Computed values

RPBE run on interfacial B in the Cu(111)/Si3N4(0001) coincidence interface (beta polymorph of Si3N4), 0.50 nm² of interface per solute atom, surface cell ratio 9:1, relative rotation 0°, residual Si3N4 strain -0.3% / -0.3% (remark: not checked against measurements; an idealized interface, with no sites tried inside the Si3N4) finished: segregation energy from an interstitial site in bulk Cu (negative if bound) (most stable site) = -0.91 eV
r2SCAN+rVV10 run on O at the coherent Cu(111)/bilayer h-BN interface, energetically preferred interstitial site, solute coverage of one atom per 0.66 nm², surface unit cells matched 1:1, relative rotation 0°, 0.7% and 0.7% strain on BN (remark: not checked against measurements; an idealized interface, with no sites tried inside the BN) finished: segregation energy from an interstitial site in bulk Cu (negative if bound) = -2.00 eV
DFT-r2SCAN run on O segregant at the N-terminated Cu(111)/TiN(111) coincidence interface, energetically preferred interstitial site, solute coverage of one atom per 0.66 nm², surface unit cells matched 4:3, relative rotation 30°, -2.4% and -2.4% strain on TiN (remark: not checked against measurements; an idealized interface, with no sites tried inside the TiN) finished: segregation energy from an interstitial site in bulk Cu (negative if bound) = -0.04 eV
DFT-PBEsol run on fcc Cu Σ13 (510)[001] symmetric tilt grain boundary containing H, solute coverage of one atom per 0.98 nm² (remark: the same calculation in r2SCAN missed its lab check) finished: segregation energy from an interstitial site in bulk Cu (negative if bound) (most stable site) = -0.28 eV
DFT-PBEsol run on O at the coincidence interface of Cu(111) with N-terminated WC-type TaN(0001), one solute atom per 0.66 nm², matched at 4:3 surface cells, rotated by 30°, TaN strained by -0.6% and -0.6% (remark: not checked against measurements; an idealized interface, with no sites tried inside the TaN) finished: segregation energy from an interstitial site in bulk Cu (negative if bound) (most stable site) = -0.21 eV
RPBE run on O at the coincidence interface of Cu(111) with Al-terminated wurtzite AlN(0001), one solute atom per 0.72 nm², matched at 13:9 surface cells, rotated by 13.9°, AlN strained by -2.2% and -2.2% (remark: not checked against measurements; an idealized interface, with no sites tried inside the AlN) finished: segregation energy from an interstitial site in bulk Cu (negative if bound) (most stable site) = -2.38 eV
DFT-r2SCAN run on O at the coincidence interface of Cu(111) with O-terminated α-quartz SiO2(0001), substitutional at the Cu site under greatest compression, 0.66 nm² per solute, 4:1 supercell matching, rotation 0°, in-plane strain in SiO2 of 2.8% and 2.8% (remark: not checked against measurements; an idealized interface, with no sites tried inside the SiO2; the solute relaxes over 1 Å off that site) finished: segregation energy from an interstitial site in bulk Cu (negative if bound) = -0.18 eV
RPBE run on O atom at the Cu/Ta2N coincidence interface with Cu(111) parallel to Ta-terminated trigonal Ta2N(0001), 0.72 nm² of interface per solute atom, surface cell ratio 13:9, relative rotation 13.9°, residual Ta2N strain -1.2% / -1.2% (remark: not checked against measurements; an idealized interface, with no sites tried inside the Ta2N) finished: segregation energy from an interstitial site in bulk Cu (negative if bound) (most stable site) = -2.52 eV
RPBE run on Cu(111)/bcc Ta(110) CSL heterointerface containing B, one solute per 0.78 nm² of interface, lattice-matched at 14:10 surface cells with a 10.2° twist, mismatch strain of 3.1% and -2.7% taken up by Ta (remark: not checked against measurements; an idealized interface, with no sites tried inside the Ta) finished: segregation energy from an interstitial site in bulk Cu (negative if bound) (most stable site) = -1.84 eV
DFT-r2SCAN run on O solute atom at a CSL interface of Cu(111) and Ti(0001), substituting on the most open Cu site, one solute atom per 0.66 nm², matched at 4:3 surface cells, rotated by 30°, Ti strained by -0.6% and -0.6% (remark: not checked against measurements; an idealized interface, with no sites tried inside the Ti; the solute relaxes over 1 Å off that site) finished: segregation energy from an interstitial site in bulk Cu (negative if bound) = -3.53 eV
rev-vdW-DF2 run on B at the coincidence interface of Cu(111) with two sheets of graphene, one solute atom per 0.66 nm², matched at 12:13 surface cells, rotated by 16.1°, graphene strained by -1.5% and -1.5% (remark: not checked against measurements; an idealized interface, with no sites tried inside the graphene) finished: segregation energy from an interstitial site in bulk Cu (negative if bound) (most stable site) = -0.36 eV
DFT-r2SCAN run on O at the coincidence interface of Cu(111) with O-terminated α-Al2O3(0001), 0.72 nm² of interface per solute atom, surface cell ratio 13:4, relative rotation 13.9°, residual Al2O3 strain -4.2% / -4.2% (remark: not checked against measurements; an idealized interface, with no sites tried inside the Al2O3; the host has moments that may be an artifact) finished: segregation energy from an interstitial site in bulk Cu (negative if bound) (most stable site) = -1.32 eV